Computed values

triclinic TaMnO4 (P-1) | r2SCAN+U | electron effective mass: 2.50 m₀
Ca2NiPtZn (Imm2) | r²SCAN | V/N: 20 Å³/atom
monoclinic Np2SrS5 (P21/c), 237Np Mössbauer spectrum | r²SCAN | mean IS (vs. NpAl2): 0.00 mm/s
orthorhombic Zn2Rh (Pnma) | r²SCAN | Rh 4d partial density of states at the Fermi level per eV per Rh atom: 0.45 | Zn 3d partial density of states at the Fermi level per eV per Zn atom: 0.011